Compound, Space group, Theory, Result
Sn4Mg3Ca2, No. 64, r2SCAN, "unscreened free-carrier plasma energy ħω_p 3.78 eV; minimum principal-axis bare plasma energy ħω_p,min 2.88 eV; energy of the lowest-lying plasmon 12.44 eV; plasmonic figure of merit −ε′/ε″ at 633 nm 0.10; solar energy absorption of an opaque layer 33 %; luminous transmittance of a 10 nm thick film 31 %"
InHg3Ba4, No. 139, r2SCAN, unscreened free-carrier plasma energy ħω_p 3.67 eV; energy of the lowest-lying plasmon 6.38 eV; plasmonic figure of merit −ε′/ε″ at 633 nm 0.69; solar energy absorption of an opaque layer 34 %; luminous transmittance of a 10 nm thick film 39 %; spectral width of the hyperbolic regime 0.00 eV
DyRh2Si2, I4/mmm, r2SCAN, "unscreened free-carrier plasma energy ħω_p 4.38 eV; minimum principal-axis bare plasma energy ħω_p,min 3.77 eV; energy of the lowest-lying plasmon 16.99 eV; plasmonic figure of merit −ε′/ε″ at 633 nm 0.15; solar energy absorption of an opaque layer 42 %; luminous transmittance of a 10 nm thick film 29 %"
Pd2TmSi, No. 62, r2SCAN, "unscreened free-carrier plasma energy ħω_p 2.59 eV; minimum principal-axis bare plasma energy ħω_p,min 2.12 eV; energy of the lowest-lying plasmon 16.11 eV; solar energy absorption of an opaque layer 47 %; luminous transmittance of a 10 nm thick film 24 %; spectral width of the hyperbolic regime 0.00 eV"
Cu3Pd2, No. 12, r2SCAN, "unscreened free-carrier plasma energy ħω_p 5.89 eV; minimum principal-axis bare plasma energy ħω_p,min 5.50 eV; plasmonic figure of merit −ε′/ε″ at 633 nm 0.54; solar energy absorption of an opaque layer 34 %; luminous transmittance of a 10 nm thick film 28 %; spectral width of the hyperbolic regime 0.00 eV"
Ga3NbTi2, No. 65, r2SCAN, "unscreened free-carrier plasma energy ħω_p 4.74 eV; minimum principal-axis bare plasma energy ħω_p,min 4.65 eV; energy of the lowest-lying plasmon 16.33 eV; solar energy absorption of an opaque layer 44 %; luminous transmittance of a 10 nm thick film 28 %; spectral width of the hyperbolic regime 0.00 eV"
Au5InTe, P4/mmm, r2SCAN, "unscreened free-carrier plasma energy ħω_p 5.76 eV; minimum principal-axis bare plasma energy ħω_p,min 5.69 eV; plasmonic figure of merit −ε′/ε″ at 633 nm 1.0; solar energy absorption of an opaque layer 28 %; luminous transmittance of a 10 nm thick film 29 %; spectral width of the hyperbolic regime 0.00 eV"
Rh4La2LiAs3, No. 115, r2SCAN, "unscreened free-carrier plasma energy ħω_p 2.55 eV; minimum principal-axis bare plasma energy ħω_p,min 1.86 eV; energy of the lowest-lying plasmon 14.45 eV; solar energy absorption of an opaque layer 49 %; luminous transmittance of a 10 nm thick film 28 %; spectral width of the hyperbolic regime 0.00 eV"
Rh3Sc5, No. 193, r2SCAN, "unscreened free-carrier plasma energy ħω_p 2.31 eV; minimum principal-axis bare plasma energy ħω_p,min 2.15 eV; energy of the lowest-lying plasmon 10.23 eV; plasmonic figure of merit −ε′/ε″ at 633 nm 0.00; solar energy absorption of an opaque layer 43 %; luminous transmittance of a 10 nm thick film 27 %"
CaLaCu3, Cmcm, r2SCAN, "unscreened free-carrier plasma energy ħω_p 3.98 eV; minimum principal-axis bare plasma energy ħω_p,min 3.52 eV; energy of the lowest-lying plasmon 11.16 eV; plasmonic figure of merit −ε′/ε″ at 633 nm 1.2; solar energy absorption of an opaque layer 32 %; luminous transmittance of a 10 nm thick film 46 %"
La3Mg2Pd2Si4, Immm, r2SCAN, "unscreened free-carrier plasma energy ħω_p 2.47 eV; minimum principal-axis bare plasma energy ħω_p,min 1.92 eV; energy of the lowest-lying plasmon 13.42 eV; solar energy absorption of an opaque layer 49 %; luminous transmittance of a 10 nm thick film 25 %; spectral width of the hyperbolic regime 0.00 eV"
Sr2MgIn, Fm-3m, r2SCAN, "unscreened free-carrier plasma energy ħω_p 4.14 eV; energy of the lowest-lying plasmon 9.89 eV; plasmonic figure of merit −ε′/ε″ at 633 nm 0.35; solar energy absorption of an opaque layer 38 %; luminous transmittance of a 10 nm thick film 28 %; mean ε2 over 800–2500 nm (interband only, no Drude term) 22"
Ca3Cu4Ga4, I-43m, r2SCAN, "unscreened free-carrier plasma energy ħω_p 3.91 eV; energy of the lowest-lying plasmon 12.35 eV; plasmonic figure of merit −ε′/ε″ at 633 nm 0.29; solar energy absorption of an opaque layer 39 %; luminous transmittance of a 10 nm thick film 23 %; mean ε2 over 800–2500 nm (interband only, no Drude term) 32"
Sr2CuAu4Ge3, P-4m2, r2SCAN, "unscreened free-carrier plasma energy ħω_p 4.51 eV; minimum principal-axis bare plasma energy ħω_p,min 3.63 eV; energy of the lowest-lying plasmon 12.50 eV; solar energy absorption of an opaque layer 41 %; luminous transmittance of a 10 nm thick film 24 %; spectral width of the hyperbolic regime 0.00 eV"
RhSc2Si2, No. 12, r2SCAN, "unscreened free-carrier plasma energy ħω_p 2.63 eV; minimum principal-axis bare plasma energy ħω_p,min 2.17 eV; energy of the lowest-lying plasmon 17.49 eV; solar energy absorption of an opaque layer 49 %; luminous transmittance of a 10 nm thick film 28 %; spectral width of the hyperbolic regime 0.00 eV"
Al2NbTi3, No. 164, r2SCAN, "unscreened free-carrier plasma energy ħω_p 2.87 eV; minimum principal-axis bare plasma energy ħω_p,min 2.67 eV; energy of the lowest-lying plasmon 17.13 eV; solar energy absorption of an opaque layer 44 %; luminous transmittance of a 10 nm thick film 20 %; spectral width of the hyperbolic regime 0.00 eV"